First-principles data

the gas-phase reaction WCl4 + SiH4 → WHCl3 + SiH3Cl / CCSD(T)//PBE0-D3(BJ) (remark: not checked against measurements) / reaction enthalpy at 298 K 18.4 kJ mol⁻¹
gas-phase reaction Pt(Me-amd)2 + H2O → Pt(OH)(Me-amd) + HMe-amd, Me-amd: N,N'-dimethylacetamidinato / ωB97M(2)//PBE0-D3(BJ) (remark: not checked against measurements) / reaction enthalpy at 298 K 154.0 kJ mol⁻¹